Simulation summary

| Formula | System | Theory | Remark | Result |
|---|---|---|---|---|
| H/Ge(001)-(2×1), H-covered everywhere but the reaction site | reaction Cl* + H* → HCl(g) (recombinative desorption) at the two atoms of one dimer (Ge-Cl and Si-H), 2.56 nm² slab cell | r2SCAN+rVV10 | the saddle may be that of another motion | ZPE contribution to the activation energy -0.04 eV |
| Si(111):H with one H per top Si | etch step (*Si)Si(OH)3 + H2O(g) → *SiH + Si(OH)4(g) (H2O breaking the last Si-Si back bond), lateral cell area of 1.15 nm² | r2SCAN+rVV10 | the reference surface relaxed to a lower form | difference in zero-point energy between the transition state and the adsorbed state (TS minus adsorbed) -0.02 eV; ZPE(TS) − ZPE(separated reactants) 0.09 eV; zero-point correction to the adsorption energy before reaction 0.11 eV; ΔZPE of reaction (separated reactants → separated products) 0.00 eV |
| amorphous SiO2 with a surface OH density of 4.1 nm⁻² | etch step (*O)SiF3 + CH3F(g) → *OCH3 + SiF4(g) (CH3F breaking the last Si-O back bond; once the site has reacted with 2 HF), surface Si with pre-reaction bonds to F of 1.56, 1.57 and 1.57 Å and to O of 1.60 Å, of which the 1.60 Å one breaks, lateral cell area 1.45 nm² | r2SCAN+rVV10 | one patch of a glass that a learned potential made; one site of one small amorphous model; the surface is metastable, as it has a lower form | zero-point energy term ΔZPE in the reaction barrier from the adsorbed state -0.05 eV; ZPE correction to ETS (referenced to the separated reactants) -0.02 eV; ZPE correction to the reactant adsorption energy 0.04 eV; ΔZPE of reaction (isolated reactants to isolated products) 0.02 eV |
| H/Ge(001)-(2×1), H-covered everywhere but the reaction site | reaction SiH2* → Si* + H2(g) (elimination from an adsorbed fragment; the group's H leaves with one of its own H atoms) bridging the two atoms of one dimer (Ge and Ge), 2.56 nm² slab cell | r2SCAN+rVV10 | the saddle covers only part of the step | ZPE contribution to the activation energy -0.07 eV |